formula, symmetry, system, functional, remark, result
Rb2AgCl7, C2/m, "neutral Ag vacancy, 40-atom cell", hybrid DFT (HSE06), -, calculated widest band gap in the vicinity of the Fermi level 1.742 eV; calculated highest occupied to lowest unoccupied eigenvalue gap 0.000 eV
orthorhombic Pd2GdSiGe, Cmcm, -, DFT (r2SCAN), -, incompressibility 128 GPa
tetragonal Al5TaTi4, P4/mmm, -, DFT-PBEsol, -, mean atomic volume 16 A^3/atom
tetragonal Sc5SiTe4, I4/m, -, hybrid DFT (HSE06), -, calculated energy band gap 0.0 eV
dittmarite-type KH2NiPO5, -, "(100) slab, 11.0 Å thick film", DFT (LDA), -, ionization potential (IP) 5.1 eV
tetragonal Al6Y, P4/nbm, "point defect La_Y, site fraction 1/4", DFT-PBEsol, -, energy of substitution -0.1 eV
orthorhombic Ga6Co5, Immm, -, MACE-MPA-0 (machine-learned potential), -, E_f -0.3 eV atom⁻¹
orthorhombic GaNiV4, Cmmm, "(100) slab, 7.8 Å thick film", DFT (r2SCAN), -, density of states within about 0.2 eV of the Fermi energy 0.973 states/eV per atom
trigonal NiBa3Ge2O8, P-3m1, -, vdW-DF-cx, -, maximum atom-resolved spin moment 1.571 Bohr magnetons
tetragonal Rh3Cr2, I4/mmm, "point defect O_i[0], 25-atom host supercell", AM05, -, density of states within about 0.4 eV of the Fermi energy 0.969 states/eV per atom
monoclinic InYGeS4, P21, "point defect V_In[0], 28 atoms per supercell, pure elements as reference", DFT (r2SCAN), doubtful: it includes the strain energy of another functional's geometry, energy of formation 1.1 eV
hexagonal NiO2, P63mc, "free-standing 2D crystal, layer count 3", r2SCAN+D3(BJ), -, me* 0.84 m₀
tetragonal AgRhMg4, P4/mmm, "point defect Cu_Ag, site fraction 1/4", PET-OMat-S (machine-learned potential), -, energy of substitution 0.3 eV
triclinic BiBr, P-1, "point defect Pb_Bi (site 1 of 4), site fraction 1/16", PBEsol+D3(BJ), doubtful: it relaxed to a cell whose proportions differ from the given one's by over 8%, calculated highest occupied to lowest unoccupied eigenvalue gap 0.000 eV
monoclinic InPd4Pt2, C2/m, "(110) slab, 10.7 Å thick film", DFT-PBEsol, -, density of states within about 0.2 eV of the Fermi energy 1.225 states/eV per atom
monoclinic InBi2O4F, C2/m, "(010) slab, 6.8 Å thick film", SevenNet-l3i5 (machine-learned potential), -, surface energy 0.7 J m⁻²
trigonal ordered Si0.5Sn0.5, P3m1, "point defect V_Si[0] (site 1 of 4), 32-atom simulation cell, Sn-rich chemical potentials", MACE-MPA-0 (machine-learned potential), -, energy of formation 1.2 eV
PdNiGe, P4/nmm, "Au substituting for Ni, 1 in 8", rev-vdW-DF2, doubtful: it includes the strain energy of another functional's geometry, energy of substitution 1.5 eV
tetragonal AgTi2, I4/mmm, -, r2SCAN+SOC, -, density of states within about 0.2 eV of the Fermi energy 0.612 states/eV per atom; ⟨vF⟩ 3.656 10⁵ m/s
tetragonal InPd5Se, P4/mmm, "point defect Sn_In, site fraction 1/4", DFT-PBEsol, -, density of states within about 0.4 eV of the Fermi energy 0.470 states/eV per atom
tetragonal In2Pd4Ca, I4/mcm, "(100) slab, 7.9 Å thick film", DFT (r2SCAN), -, surface energy 1.2 J m⁻²
SiGe, P21/m, "(010) surface, 3.9 Å film, hydrogen-capped", DFT (LDA), -, calculated smallest direct gap 2.051 eV
monoclinic AgYS2, C2/m, "(110) slab, 11.5 Å thick film", DFT (LDA), -, ionization potential (IP) 5.7 eV
NaErO2, R-3m, -, OFR2, -, maximum atom-resolved spin moment 2.820 Bohr magnetons
Pd2InGa, P63/mmc, -, DFT-PBEsol, without LO-TO splitting, ω_max(Γ) 216 1/cm
Ni4Cu5, I4/mmm, -, DFT-PBEsol, -, incompressibility 195 GPa
rhombohedral GaPtBa2, R3m, -, hybrid DFT (HSE06), -, calculated energy band gap 0.0 eV
Ca3STe2, P63/mmc, "(10-10) surface, 11.0 Å film", hybrid DFT (HSE06), "doubtful: the cells may differ in a second way, such as a distortion that only some of them made, so their differences needn't come from the stated change", ionization potential (IP) 4.5 eV
tetragonal Zn2ScBa, P4/mmm, "(110) slab, 10.0 Å thick film", optB88-vdW, doubtful: it includes the strain energy of another functional's geometry, surface energy 0.9 J m⁻²
AgInGeO4, I-4, "(100) surface, 8.1 Å film", SevenNet-l3i5 (machine-learned potential), -, surface energy 0.7 J m⁻²
tetragonal PtTiSr2O6, I4/m, "(100) slab, 5.5 Å thick film", HISS, -, calculated smallest direct gap 2.968 eV
ilmenite-type ZnGeO3, -, "point defect Pd_Zn, site fraction 1/8", DFT-PBEsol, -, total spin moment ms of the cell 2 Bohr magnetons; maximum atom-resolved spin moment 1.241 Bohr magnetons